Within DFT-r2SCAN, LaWN3 (R3m) is found to have a volume of 13.1 Å³ per atom. Fr2SeO3 (P-3m1) was studied in r2SCAN+rVV10, where its volume equals 25.7 Å³ per atom. Ti6Zn5Al (Cmmm) was studied in DFT-r2SCAN, where its volume equals 15.4 Å³ per atom. Within DFT-r2SCAN, SrMg5Pd2 (Immm) is found to have a volume of 22.9 Å³ per atom.